Ta₂N (tantalum heminitride) (P3̄m1, no. 164), B randomly substituted for N, 12.1 defects per 100 lattice sites, i.e. 36% of the N sublattice / PBEsol / typical nearest-neighbour B–B separation 3.10 angstrom / typical distance d(B–N) to the closest N atom 3.09 angstrom / typical distance d(B–Ta) to the closest Ta atom 2.20 angstrom / typical nearest-neighbour N–N separation 3.09 angstrom / typical distance d(N–Ta) to the closest Ta atom 2.16 angstrom / typical nearest-neighbour Ta–Ta separation 2.97 angstrom
free-standing (001) slab of polar orthorhombic (Pca21) Hf₀.₅Zr₀.₅O₂ with 6 cation layers, polar axis c, Hf and Zr in alternate planes, with 2 × (O replaced by NH) on each face per 26 Å² cell, faces named by its polarization as cut / r²SCAN+rVV10 (remark: not checked against measurements; the film left that phase as it relaxed, and what it became depends on the search) / mean d(M–O_3c) at the P⁻ surface 2.07 angstrom / avg. O Bader charge (bound to 3 cations, negative polar face) -1.29 e
Co(CO)₃* → Co(CO)₂* + CO* on Si-terminated CoSi₂(111) with 16.1 preadsorbed Si atoms/nm², supercell area of 1.12 nm² / harmonic transition-state theory on r²SCAN+rVV10//rev-vdW-DF2 (remark: the same calculation in rev-vdW-DF2 missed its lab check on clean surfaces' barriers) / log₁₀ of the forward rate constant k_f (s⁻¹) at 200 °C 10.0 / log₁₀ of the forward rate constant k_f (s⁻¹) at 300 °C 10.5 / log₁₀ of the forward rate constant k_f (s⁻¹) at 400 °C 10.9 / lg(k_rev/s⁻¹) at 300 °C, site-normalised, unit coverages 8.7
CaCu₂Ge₂ (I4/mmm, no. 139) / RPBE (remark: not checked against measurements) / ballistic conductance per unit area across the (001) plane 0.697 ×10¹⁵ S/m² / ballistic conductance per unit area across the (100) plane 0.519 ×10¹⁵ S/m² / ballistic conductance per unit area across the (110) plane 0.520 ×10¹⁵ S/m² / ballistic conductance per unit area across the (101) plane 0.554 ×10¹⁵ S/m² / ballistic conductance per unit area across the (111) plane 0.535 ×10¹⁵ S/m² / direction-averaged specific Sharvin conductance 0.585 ×10¹⁵ S/m²
amorphous HfO₂/amorphous SiO₂ heterostructure, IF1 / TASK (remark: one small model of the interface; the same calculation in HSE06 missed its lab check) / VBO, E_VBM(a-HfO₂) − E_VBM(a-SiO₂) 0.85 eV / conduction band offset, E_C(a-SiO₂) − E_C(a-HfO₂) 2.33 eV
bixbyite yttrium(III) oxide, substitutional Zn on the Y site, charge -1, on the Y site with 6 O at 2.28 Å, atom: Y with 6 O at 2.23 to 2.34 Å, 3.4 Å from the defect / PBEsol ΔSCF on r²SCAN geometries (remark: such values missed their lab check, which had only other elements) / Y 3d binding energy shift with respect to the corresponding site in the pristine bulk -0.35 eV / Y 3d XPS chemical shift vs. the mean of all yttrium sites in the defect-free crystal -0.38 eV
the gas-phase reaction Sn(OtBu)2 → Sn(OH)(OtBu) + Me2C=CH2 / ωB97M-V//PBE0-D3(BJ) (remark: not checked against measurements) / enthalpy of activation at 298 K (one step) 241.9 kJ/mol / single-step Gibbs free energy barrier at 298 K and 1 bar 240 kJ/mol / single-step Gibbs free energy barrier at 500 K and 1 bar 239 kJ/mol / single-step Gibbs free energy barrier at 700 K and 1 bar 238 kJ/mol
gas-phase reaction Hf(CH3O)3Cp + cyclo[OSiH2OSiH2] → Hf(OSiH2OSiH2OCH3)(CH3O)2Cp, second reactant: a molecular model of a siloxane ring of two Si; surface modeled: silica / ωB97M-V//ωB97X-D3(BJ) (remark: not checked against measurements) / enthalpy change of the reaction at 298 K -169.2 kJ/mol / ΔG_r at 1 bar and 100 °C -101.0 kJ/mol / ΔG_r at 1 bar and 200 °C -82.3 kJ/mol / ΔG_r at 1 bar and 300 °C -63.7 kJ/mol / ΔG_r at 1 bar and 400 °C -45.2 kJ/mol
Ti(CH₃NCH₂)(a) → Ti(a) + CH₃NCH₂(a) on the Al₃Ti(110) surface terminated by Al / optB88-vdW//rev-vdW-DF2 (remark: this method puts whole depositions too far uphill) / surface reaction energy ΔE, each adsorbate in its own cell 1.13 eV
Cu₂O (dicopper oxide) (Pn3̄m, no. 224), Ru in an interstitial position / r2SCAN (remark: the spin is unsure; a lower state may be missing) / number of unpaired spins in charge state -1 1 / local magnetic moment on the Ru atom in charge state -1, within its PAW sphere 0.77 Bohr magnetons
Hf (hafnium metal) (P6₃/mmc, no. 194), substitutional Ru / r2SCAN (remark: not checked against measurements) / dissolution energy of Ru, referenced to bulk Ru 0.10 eV
zinc-blende SiGe (F4̄3m, no. 216), C–vacancy complex (C_Si–V_Si), ordered alloy, charge state +1, S = 1/2, approximately Cs symmetry / DD-PBE0 on HSE06 geometries (remark: sensitive to the k-mesh) / total spin population on the C atoms 0.06 electrons / total spin population on the Ge atoms 0.66 electrons / total spin population on the Si atoms 0.29 electrons
polar orthorhombic (Pca21) HfO₂ with N on 3.12% of the anion sites and compensating vacancies on 1.56% of the O sites, Hf₃₂O₆₁N₂ supercell, cell shape and volume relaxed to zero stress / HSE06 (remark: not checked against measurements) / lattice constant a 5.240 angstrom / lattice parameter b 5.037 angstrom / cell parameter c 5.079 angstrom
monoclinic HfO2(001) between TaN(001) electrodes, N atom (bonded to 5 Ta at 2.12 to 2.32 Å; in the electrode's outer plane) in a stack / r²SCAN ΔSCF (remark: atoms' shifts narrowly missed their lab check; one small model of the interface; the stack has a lower, rebuilt form) / N 1s binding energy relative to the Fermi level, calibrated to one measured line 397.76 eV / ΔE_B(N 1s) relative to the mean line inside the electrode 0.05 eV
gaseous c-C5F8, name: octafluorocyclopentene / binary-encounter-Bethe (BEB) theory on Hartree-Fock orbitals with an ωB97M-V threshold (remark: not checked against measurements) / electron-impact ionisation rate coefficient for Maxwellian electrons at kT = 2 eV 4.3e-17 m³/s / electron-impact ionisation rate coefficient for Maxwellian electrons at kT = 3 eV 5.1e-16 m³/s / electron-impact ionisation rate coefficient for Maxwellian electrons at kT = 5 eV 5.3e-15 m³/s / electron-impact ionisation rate coefficient for Maxwellian electrons at kT = 10 eV 4.6e-14 m³/s
an isolated pair of neutral Ga and Hg atoms, lowest electronic state found, relative to the separate atoms / scalar-relativistic Hartree-Fock (remark: not checked against measurements) / interatomic potential at 2.4 Å 0.789 eV / interatomic potential at 2.6 Å 0.399 eV
wurtzite zinc monoxide (P6₃mc, no. 186), substitutional Mn on the Zn site, total magnetic moment 3 μB for q = +2 and 4 μB for q = +1 / DD-r²SCAN / ε(2+/+) − E_v 0.41 eV / E_c − ε(2+/+) 2.94 eV
O₂ as a molecular interstitial in an amorphous oxide with cation composition In:Ga = 1:1, next to a void, where at charge 0 it settles as molecular O₂ in the triplet state, both O atoms lacking bonds to metal cations / r2SCAN (remark: a learned potential made the glass; not checked against measurements, and a related check on crystals missed; one site in one model) / effective correlation energy U 0.06 eV
substitutional Pt at a site 2.2 Å below the Ti(0001) surface / rev-vdW-DF2 (remark: magnetic, but relaxed without spin) / vertical position of Pt above the clean surface's outermost atoms -2.38 angstrom / off-site relaxation distance of platinum 0.24 angstrom / d_min(Pt–Ti) 2.62 angstrom / Bader effective charge of Pt -2.32 e / maximum displacement of the host atoms 0.38 angstrom
CH₂NH_ads → CHNH_ads + H_ads on aluminum-terminated theta-phase CuAl₂(001) / r²SCAN+rVV10//rev-vdW-DF2 (remark: not checked against measurements) / surface reaction energy ΔE, each adsorbate in its own cell 1.10 eV
SiH on Si-terminated TaSi₂(101̄2) / rev-vdW-DF2 / q_Bader(ads) -0.21 e / adsorbate-induced work function change, one adsorbate per 1.53 nm² -0.05 eV / ω_max of the adsorbate (harmonic) 2104 1/cm
amorphous Ta₂O₅ with 4.7 OH/nm², reaction O-[C4H12NSi]* + MoCl5 → O-MoCl4* + [C4H12NSi]Cl at a full inhibitor layer of bis(dimethylamino)dimethylsilane (bound by SiMe2(NMe2)2 + H* → SiC4H12N* + C2H7N; 3.1 per nm²), less one molecule per cell,, surface cell area 1.27 nm² / r²SCAN+rVV10 (remark: an unconfirmed saddle; one patch of a glass that a learned potential made; other bonds change too; the slab has a lower form) / transition-state Si–Cl distance (reacting atoms) 2.49 angstrom / transition-state Mo–O distance (reacting atoms) 1.73 angstrom / transition-state Si–O distance (reacting atoms) 2.04 angstrom / transition-state Mo–Cl distance (reacting atoms) 2.53 angstrom
amorphous InGaZnO4 of low density (5.53 g/cm³), metal with a share of the trapped electrons at an O vacancy holding one H (charge -1; with two electrons trapped on metals) / LAK ΔSCF on r²SCAN geometries (remark: not checked against measurements; a learned potential made the glass; without the cell's charged background, about 0.2 eV higher per unit of positive charge; some sites may ionize in a larger cell; some sites aren't minima in HSE06; some sites include a lasting rearrangement of the glass; most sites are probably less stable than at charge +1) / Zn 2p BE shift vs. the defect-free film's Zn mean (lowest of 10 Zn sites) -0.72 eV / Zn 2p core-level shift (CLS) from the mean Zn 2p BE of the defect-free film, maximum across the 10 sites that are Zn 0.60 eV
hexagonal gallium mononitride, F–F complex (F_N–Fᵢ), ground-state configuration in each charge state / r2SCAN (remark: not checked against measurements) / lowest eigenvalue of the elastic dipole tensor in charge state +1, with the Fermi level at the VBM (positive for lattice expansion) 11.4 eV / second-largest principal value of the elastic dipole tensor P_ij at q = +1 with the Fermi level at the valence band edge (positive sign for expansion) 15.3 eV / largest elastic dipole eigenvalue at charge +1, Fermi energy at the valence-band maximum (positive if the lattice expands) 21.8 eV
aqueous Si–N bond cleavage in Si(NH₂)₂F-NHSiH₃ (Si3N4 cluster model) by H2O with the assistance of H₃PO₄, 3 additional explicit water molecules, 1 M etchant, associative mechanism / PBE0-D3(BJ)/SMD//B3LYP-D4 (remark: this method missed its lab check) / relative Gibbs energy of the pre-reactive complex (25 °C, separated reactants as zero) 5.8 kJ/mol / Gibbs energy of activation Δ‡G for TS1 measured from the isolated reactants (formation of the Si-O bond, 25 °C) 18.7 kJ/mol / Gibbs free energy of the first intermediate (adduct) relative to the separated reactants at 25 °C -21.9 kJ/mol / Gibbs free energy of TS2 (2 H transfers) relative to the separated reactants at 25 °C -16.9 kJ/mol / ΔG(IM2) relative to isolated reactants (adduct, T = 25 °C) -62.6 kJ/mol / relative Gibbs energy of the third transition state (Si-O bond formation, 25 °C, separated reactants = 0) -37.3 kJ/mol
clean monoclinic HfO₂(001) surface, O atom (bonded to H and C, and to Hf of the surface; donating an H bond to O) of intact adsorbed acetylacetone (enol), at a coverage of 0.95/nm² / HSE06 ΔSCF on r²SCAN+rVV10 geometries (remark: not checked against measurements; the surface is metastable, as it has a lower form; at best metastable, as a reacted form is lower; a bond of the surface opens) / core-level O 1s binding-energy shift (relative to O bonded to H and C in gaseous Hacac) -0.18 eV
Zn-O bond-breaking reaction between HF and Zn(OH)(H₂O)₂-OSn(OH)₃ in water (model cluster for oxides of In, Ga, Zn or Sn, including IGZO and ITO), 3 extra explicit H2O, [etchant] = 1 M, incoming ligand coordinates to the metal first / LC-ωPBE-D3(BJ)/SMD//B3LYP-D4 (remark: this method missed its lab check; the change with temperature is unreliable; the metal has fewer neighbors than in many solids, so may react far more easily than its film; the metal may hold too few waters; ωB97M-V's barriers on metals are below measured ones; forms with a further bridge, which can be much lower, were left out) / log10(k_Eyring/s⁻¹) per bond at 80 °C with 1 mol/L etchant 6.1
bare Ru(0001), dichlorobis(cyclopentadienyl)hafnium adsorbed on a full inhibitor layer of butanethiol (bound by BuSH → C4H9S* + ½ H2; 5.7 per nm²), 1.57 nm² cell, gas at 10 Pa / transition-state theory on rev-vdW-DF2//r²SCAN+rVV10 (remark: not checked against measurements; with estimated vibrations) / log10 of the equilibrium site occupancy (fraction of sites) by the intact molecule at 250 °C, neglecting reactions -9.8
twin boundary in MoP (WC-type, twin plane (325̄1)) / PBEsol + Landauer transport (remark: the same calculation in r2SCAN missed its lab check on pure metals' clean boundaries) / ASR (area-specific resistance) 2.69 fΩ m² / mean electron reflection probability 62.8 % / Landauer G/A 0.2335 ×10¹⁵ S/m²
gaseous tetramethoxohafnium (Hf(OMe)4), Hf atom (bonded to 4 O), single molecule in vacuum / r²SCAN ΔSCF on r²SCAN+rVV10 geometries (remark: its lab check passed, but lacked some of these elements; less sure for a transition metal in a compound) / XPS chemical shift of Hf 4f7/2 vs. Hf bonded to 4 Cl in HfCl₄(g) -2.74 eV / Hf 4f7/2 CLS in the initial-state approximation, relative to Hf bonded to 4 Cl in an isolated HfCl₄ molecule -3.01 eV / final-state effect on the Hf 4f7/2 core-electron binding energy shift from Hf bonded to 4 Cl in gaseous HfCl₄ 0.27 eV
(C, O)-codoped wurtzite Al₀.₇₅Sc₀.₂₅N (4.17% and 4.17% of anion sites, respectively), σ = 0, monodomain, single SQS configuration, Al₃₆Sc₁₂C₂N₄₄O₂ / r2SCAN (remark: not checked against measurements) / elastic stiffness constant C11 330 GPa / elastic stiffness constant C12 152 GPa / elastic stiffness constant C13 123 GPa / elastic stiffness constant C33 238 GPa / elastic stiffness constant C44 109 GPa
gas-phase dissociative electron attachment e⁻ + MoOCl(OiPr) → MoOCl + OiPr⁻ / ωB97M-V//ωB97X-D3(BJ) (remark: not checked against measurements) / thermochemical threshold at 0 K 2.47 eV